amorphous SiO2 capacitor with Mo(110) electrodes and 1.8 excess O atoms per nm², Si atom (bonded to 3 O at 1.64 to 1.70 Å and 1 N at 1.74 Å; bonded to the added N; 3.0 Å into the amorphous SiO2 from the electrode's outer plane) at N on O's site (1.5 Å outside the electrode's outer plane) in a stack | r²SCAN ΔSCF (remark: atoms' shifts narrowly missed their lab check; one small model of the interface; the stack has a lower, rebuilt form; the oxide's binding energies are probably too high) | Si 2p BE (vs. EF, calibrated to one measured line): 102.57 eV
amorphous SiO2 capacitor with Ru(0001) electrodes and 1.1 excess O atoms per nm², added Si atom (bonded to 9 Ru at 2.48 to 2.82 Å; in the electrode's outer plane) at Si on Ru's site (in the electrode's outer plane) in a stack | r²SCAN ΔSCF (remark: atoms' shifts narrowly missed their lab check; one small model of the interface; the oxide's binding energies are probably too high) | Si 2p BE (vs. EF, calibrated to one measured line): 99.63 eV